Computed values

Crystal  Case  Method  Remark  Result
the aqueous cleavage of the Si-N bond of SiF3-NHSiH3 (a cluster model of silicon nitride) by NH2O⁻  3 further explicit waters, etchant at 1 mol/L, associative path  DLPNO-CCSD(T)/CBS//B3LYP-D4 plus ωB97M-V/SMD solvation  this method missed its lab check  ΔG(INT3, adduct) vs. separated reactants at 25 °C -22.0 kJ/mol; G_rel of the 4th intermediate (adduct, 25 °C, separated reactants as reference) -38.6 kJ/mol; G_rel of the 5th intermediate (adduct, T = 25 °C, referenced to separated reactants) -75.3 kJ/mol; ΔG of the product complex vs. separated reactants (25 °C) -84.1 kJ/mol
an isolated pair of neutral Al and Au atoms  lowest electronic state found  scalar-relativistic r2SCAN  -  excitation energy from the lowest to the next electron configuration found at 0.3 Å 0.32 eV; excitation energy from the lowest to the next electron configuration found at 0.35 Å 0.50 eV; excitation energy from the lowest to the next electron configuration found at 0.5 Å 0.52 eV; excitation energy from the lowest to the next electron configuration found at 0.6 Å 0.15 eV; excitation energy from the lowest to the next electron configuration found at 0.7 Å 0.36 eV; excitation energy from the lowest to the next electron configuration found at 0.8 Å 0.34 eV